Calculated properties

* C10H9NO2Se (P-1, No. 2): r2SCAN+rVV10 shifted to the HSE06 gap E_onset (direct absorption, α = 1/μm) 3.38 eV, calculated onset–gap separation (E_onset − E_gap) 0.10 eV, E_onset (direct absorption, α = 10/μm) 3.65 eV, α at 589 nm (direct transitions only) 0.00 per μm, photovoltaic efficiency limit of a 0.5 μm film from direct optical transitions 1.8 %
* intermetallic Sc3Zn2Sn (Cmmm, No. 65): r2SCAN (remark: metallic, and in good metals electrons carry most of the heat) B/G ratio 2.28, v_l 4.82 km s⁻¹, v_t 2.53 km s⁻¹, mean sound velocity v_m 2.83 km s⁻¹, Debye temperature θ_D 312 K, κ_L,min 0.75 W/mK
* Sr2PtZnN (P21/m): r2SCAN elastic shear modulus 22.6 GPa, E 59.9 GPa, lateral contraction ratio ν 0.33, D_calc 6.73 g/cm³, inverse volume compressibility 55.7 GPa, A^U 0.38
* AgPdF6 (silver palladium fluoride) (P-1, No. 2): r2SCAN elastic shear modulus 15.4 GPa, E 40.4 GPa, lateral contraction ratio ν 0.31, D_calc 5.13 g/cm³, inverse volume compressibility 34.5 GPa, A^U 2.8